When ZrAuAg2 (space group No. 25) is calculated with PET-MAD-S 1.6 (machine-learned potential) (remark: doubtful: it relaxed to a cell whose proportions differ from the given one's by over 8%), the modulus of rigidity (Hill average) is 35.59 GPa, the VRH Young's modulus is 96.11 GPa, the VRH Poisson's ratio is 0.350, the longitudinal wave speed cL in a polycrystal is 3.701 km/s, the transverse sound velocity vt of the polycrystalline aggregate is 1.777 km/s and the Debye characteristic temperature from elastic data is 224.7 K.
When AlGa2PO7 (space group Cm) is calculated with PBEsol, the modulus of rigidity (Hill average) is 68.50 GPa, the VRH Young's modulus is 180.8 GPa, the maximum phonon frequency at Γ (simulation cell) is 1137 1/cm, the mixing energy relative to Al3PO7 and Ga3PO7 in the R3m structure is 1.512 meV per atom, the VRH Poisson's ratio is 0.320 and the longitudinal wave speed cL in a polycrystal is 7.727 km/s.
We ran PBEsol on In3GaAs3Sb (space group R3m) and found that its modulus of rigidity (Hill average) is 27.19 GPa, its VRH Young's modulus is 69.93 GPa, its stiffness matrix element C11 is 96.21 GPa, its stiffness matrix element C12 is 37.02 GPa, its stiffness matrix element C13 is 30.13 GPa and its stiffness matrix element C33 is 103.1 GPa.
We ran PET-MAD-S 1.6 (machine-learned potential) on VTaP2 (space group No. 44) and found that its modulus of rigidity (Hill average) is 109.0 GPa, its VRH Young's modulus is 272.2 GPa, its VRH Poisson's ratio is 0.248, its longitudinal wave speed cL in a polycrystal is 6.229 km/s, its transverse sound velocity vt of the polycrystalline aggregate is 3.605 km/s and its Debye characteristic temperature from elastic data is 488.1 K.
When Pb3CdTe4 (space group No. 47) is calculated with SevenNet-l3i5 (machine-learned potential), the modulus of rigidity (Hill average) is 19.62 GPa, the VRH Young's modulus is 50.60 GPa, the maximum phonon frequency at Γ (simulation cell) is 109.1 1/cm, the VRH Poisson's ratio is 0.289, the longitudinal wave speed cL in a polycrystal is 2.941 km/s and the transverse sound velocity vt of the polycrystalline aggregate is 1.601 km/s.
When Mg2Zr3Cu (space group P4/mmm) is calculated with MACE-MPA-0 (machine-learned potential) (remark: doubtful: the cell is unstable against strain in DFT), the modulus of rigidity (Hill average) is 27.88 GPa, the VRH Young's modulus is 73.37 GPa, the stiffness matrix element C11 is 105.7 GPa, the stiffness matrix element C12 is 51.11 GPa, the stiffness matrix element C13 is 59.31 GPa and the stiffness matrix element C33 is 65.83 GPa.
When BaPbSSe (space group No. 160) is calculated with PET-OMAD-S (machine-learned potential), the modulus of rigidity (Hill average) is 22.28 GPa, the VRH Young's modulus is 57.39 GPa, the stiffness matrix element C11 is 72.57 GPa, the stiffness matrix element C12 is 26.69 GPa, the stiffness matrix element C13 is 36.20 GPa and the stiffness matrix element C33 is 62.85 GPa.
When WVN (space group No. 12) is calculated with SevenNet-0 (machine-learned potential), the modulus of rigidity (Hill average) is 82.04 GPa, the VRH Young's modulus is 229.6 GPa, the VRH Poisson's ratio is 0.399, the longitudinal wave speed cL in a polycrystal is 6.385 km/s, the transverse sound velocity vt of the polycrystalline aggregate is 2.613 km/s and the Debye characteristic temperature from elastic data is 390.6 K.